Simulation summary

Task: estimate the DFT (r2SCAN) result for dilute Hf on the Nb site (Hf_Nb) in cubic NbN.
Answer: E_sol at the solubility limit -0.41 eV and volume change of the host lattice 2.9 Å³ per solute atom

Task: estimate the DFT (r2SCAN) result for Cd on Ga's site next to Si on Ga's site in wurtzite GaN in P63mc.
Answer: Eb (positive if bound) for (Cd_Ga–Si_Ga)⁺ formed from Cd_Ga⁰ + Si_Ga⁺ 0.26 eV and Eb (positive if bound) for (Cd_Ga–Si_Ga)⁰ formed from Cd_Ga⁻ + Si_Ga⁺ 0.62 eV

Q: What does DFT (r2SCAN) give for a single niobium impurity atom in L12 TiAl3 (remark: it replaces Ti)?
A: The E_sol at the solubility limit is 0.76 eV and the volume change of the host lattice is 0.9 Å³ per solute atom.

Q: What does r²SCAN with HSE06 band edges give for F on S's site in Hf2N2S in P-3m1?
A: The trap level Et − Ev (+/0) is 1.75 eV and the trap depth Ec − Et (+/0) is 0.01 eV.

Task: estimate the r²SCAN with HSE06 band edges result for antisite Bi on the Mg sublattice (Bi_Mg) in BiMg2O2(PO4) in No. 62 (Wyckoff site 4c, atomic coordinates 0.41, 0.25, 0.8) (remark: further charges may be stable).
Answer: trap level Et − Ev (+/-) 4.14 eV and trap depth Ec − Et (+/-) 0.94 eV

Q: What does DFT (r2SCAN) give for a Ba2InSn(100) slab in No. 11 (Sn-terminated, with Ba beneath)?
A: The vertical relaxation of surface tin (negative towards the centre of the slab) is -0.41 angstrom.

Q: What does r²SCAN with HSE06 band edges give for Sr on the Rb site (Sr_Rb) in Rb2PdF6 in No. 225 (in the growth environment that most promotes this defect) (remark: further charges may be stable; Its formation energy is below zero at every Fermi level, so either the crystal takes up this defect in bulk, or a competing phase that would limit it isn't listed)?
A: The defect formation energy ΔHD,q (q = +1, EF = EV) is -2.35 eV and the defect formation energy ΔHD,q (q = 0, EF = EV) is -0.12 eV.

Q: What does hybrid DFT (HSE06) give for a BaSn2S4(100) slab in No. 62 (Ba-terminated, with 2 S beneath, from the bulk band edges)?
A: The VBM depth below vacuum is 4.51 eV.